DFT results

## KInCl<sub>3</sub> in R-3, #148
vdW-DF-C09 results
bulk elastic modulus: 20 GPa

## NbAsSe<sub>5</sub> in P2<sub>1</sub>/m, #11
rVV10 results
bulk elastic modulus: 36 GPa

## PtPdIn in C2/m
PET-OMat-S (machine-learned potential) results
bulk elastic modulus: 148 GPa

## YZrB<sub>4</sub> in P6/mmm, #191
PET-MAD-S 1.6 (machine-learned potential) results
bulk elastic modulus: 150 GPa

## Sc<sub>3</sub>Mn<sub>2</sub>PdGe<sub>3</sub> in Amm2, #38
MACE-MPA-0 (machine-learned potential) results
remark: not the ground state
bulk elastic modulus: 83 GPa

## LaHfAu<sub>2</sub>Ga<sub>2</sub> in P-6m2, #187
MACE-MPA-0 (machine-learned potential) results
bulk elastic modulus: 93 GPa

## Na<sub>3</sub>LaAs<sub>2</sub> in C2/m, #12
PET-OMAD-S (machine-learned potential) results
bulk elastic modulus: 39 GPa

## Pt<sub>10</sub>CuAg in Cm, #8
EAM (force field) results
bulk elastic modulus: 251 GPa